First-principles data

| Compound | Space group | System | Method | Remark | E_em (radiative h⁺ capture, initial charge 0) [eV] |
|---|---|---|---|---|---|
| h-BN | P63/mmc | interstitial Co | r²SCAN+rVV10 with HSE06 band edges | a lower state may be missing; such peaks were too low in GaN | 3.07 |
| monoclinic HfO2 | P21/c | H on O's site, on the 4e site with 3 Hf + 1 O neighbours at a mean 2.19 Å | r²SCAN with HSE06 band edges + a polaron self-interaction correction | a charge may not be stable; such peaks were too low in GaN; this method missed its lab check on levels | 4.14 |